{"formula": "gaseous In(C5Me5)", "case": "name: (pentamethylcyclopentadienyl)indium", "xc": "r2SCAN-D4//ωB97X-D3(BJ)", "remark": "not checked against measurements; the ion is at best metastable", "adiabatic EA [eV]": -0.11, "vertical detachment energy (VDE) of the anion [eV]": 0.31}
{"formula": "gaseous MoCl4(SH)", "case": "name: tetrachloro(sulfanyl)molybdenum", "xc": "ωB97M-V//ωB97X-D3(BJ)", "remark": "not checked against measurements", "adiabatic EA [eV]": 4.14}
{"formula": "gaseous FeBr2(CO)", "case": "name: dibromo(carbonyl)iron", "xc": "B2GP-PLYP-D3(BJ)//ωB97X-D3(BJ)", "remark": "not checked against measurements; spin-contaminated", "adiabatic EA [eV]": 2.73, "vertical detachment energy (VDE) of the anion [eV]": 3.36}
{"formula": "gaseous In(CH2Ph)Cl", "case": "name: (benzyl)chloroindium", "xc": "ωB97M-V//ωB97X-D3(BJ)", "remark": "not checked against measurements", "adiabatic EA [eV]": 2.42}
{"formula": "gaseous Nb(NMe2)3", "case": "name: tris(dimethylamido)niobium", "xc": "PBE0-D3(BJ)//ωB97X-D3(BJ)", "remark": "not checked against measurements; a ground state's spin is unsure", "adiabatic EA [eV]": 0.27, "vertical detachment energy (VDE) of the anion [eV]": 1.11}
{"formula": "gaseous BMe2(O2CH)", "case": "name: (formato)dimethylborane", "xc": "B2GP-PLYP-D3(BJ)//ωB97X-D3(BJ)", "remark": "not checked against measurements; the ion is at best metastable", "adiabatic EA [eV]": -0.23, "vertical detachment energy (VDE) of the anion [eV]": 1.08}
{"formula": "gaseous CoOBr2", "case": "name: dibromooxocobalt", "xc": "ωB97M-V//ωB97X-D3(BJ)", "remark": "not checked against measurements; the double hybrid and the other functionals disagree", "adiabatic EA [eV]": 4.74}
{"formula": "gaseous C4H8N (SMILES [CH]1CCCN1)", "xc": "ωB97M-V//ωB97X-D3(BJ)", "remark": "not checked against measurements; the ion is at best metastable", "adiabatic EA [eV]": -0.37}
{"formula": "gaseous ZnS", "case": "name: zinc monosulfide", "xc": "ωB97M-V//ωB97X-D3(BJ)", "adiabatic EA [eV]": 2.35}
{"formula": "gaseous HfCp(OMe)3", "case": "name: (cyclopentadienyl)trimethoxohafnium", "xc": "PBE0-D3(BJ)//ωB97X-D3(BJ)", "remark": "not checked against measurements; the ion is at best metastable", "adiabatic EA [eV]": -0.80, "vertical detachment energy (VDE) of the anion [eV]": 0.78}
{"formula": "gaseous PH(SMe)", "case": "name: hydrido(methanethiolato)phosphorus", "xc": "ωB97M-V//ωB97X-D3(BJ)", "remark": "not checked against measurements", "adiabatic EA [eV]": 1.30}
{"formula": "gaseous SnCl3(SMe2)", "case": "name: trichloro(dimethyl sulfide)tin", "xc": "ωB97M-V//ωB97X-D3(BJ)", "remark": "not checked against measurements", "adiabatic electron affinity (anion is a weakly bound complex of fragments) [eV]": 3.82}
{"formula": "gaseous ZrF2(NMe2)2", "case": "name: bis(dimethylamido)difluorozirconium", "xc": "PBE0-D3(BJ)//ωB97X-D3(BJ)", "remark": "not checked against measurements; the ion is at best metastable; a dipole-bound anion wouldn't show in this basis", "adiabatic EA [eV]": -0.08}
{"formula": "gaseous CF2CFCFCF", "xc": "ωB97M-V//ωB97X-D3(BJ)", "remark": "not checked against measurements", "adiabatic EA [eV]": 2.75}
{"formula": "gaseous CoCp", "case": "name: (cyclopentadienyl)cobalt", "xc": "r2SCAN-D4//ωB97X-D3(BJ)", "remark": "not checked against measurements; a structure keeps a stray imaginary mode", "adiabatic EA [eV]": 1.00, "vertical detachment energy (VDE) of the anion [eV]": 1.06}
{"formula": "gaseous MoO", "case": "name: molybdenum monoxide", "xc": "CCSD(T)//ωB97X-D3(BJ)", "remark": "not checked against measurements; a ground state's spin is unsure", "adiabatic EA [eV]": 1.24, "vertical detachment energy (VDE) of the anion [eV]": 1.23}
{"formula": "gaseous GeH(OH)3", "case": "name: trihydroxygermane", "xc": "r2SCAN-D4//ωB97X-D3(BJ)", "remark": "not checked against measurements; the ion is at best metastable", "adiabatic EA [eV]": -0.13, "vertical detachment energy (VDE) of the anion [eV]": 1.57}
{"formula": "gaseous TiCl3I", "case": "name: trichloroiodotitanium", "xc": "CCSD(T)//ωB97X-D3(BJ)", "remark": "not checked against measurements; a large triples correction", "adiabatic EA [eV]": 2.80}
{"formula": "gaseous In(NMe2)", "case": "name: (dimethylamido)indium", "xc": "r2SCAN-D4//ωB97X-D3(BJ)", "remark": "not checked against measurements; more diffuse functions might bind the anion more", "adiabatic EA [eV]": 0.30, "vertical detachment energy (VDE) of the anion [eV]": 0.29}
{"formula": "gaseous CoI", "case": "name: cobalt monoiodide", "xc": "CCSD(T)//ωB97X-D3(BJ)", "remark": "not checked against measurements; a ground state's spin is unsure", "adiabatic EA [eV]": 1.55}
{"formula": "gaseous BMe2I", "case": "name: iododimethylborane", "xc": "PBE0-D3(BJ)//ωB97X-D3(BJ)", "remark": "not checked against measurements; the ion is at best metastable", "adiabatic EA [eV]": 0.11, "vertical detachment energy (VDE) of the anion [eV]": 0.98}
{"formula": "gaseous InMe(GeH3)", "case": "name: (germyl)(methyl)indium", "xc": "ωB97M-V//ωB97X-D3(BJ)", "remark": "not checked against measurements", "adiabatic EA [eV]": 1.77}
{"formula": "gaseous ZrClI", "case": "name: chloroiodozirconium", "xc": "B2GP-PLYP-D3(BJ)//ωB97X-D3(BJ)", "remark": "not checked against measurements; a ground state's spin is unsure", "adiabatic EA [eV]": 1.53}
{"formula": "gaseous (CH3)2CNC(CH3)NC(CH3)3", "xc": "ωB97M-V//ωB97X-D3(BJ)", "remark": "not checked against measurements; the ion is at best metastable", "adiabatic EA [eV]": -0.29}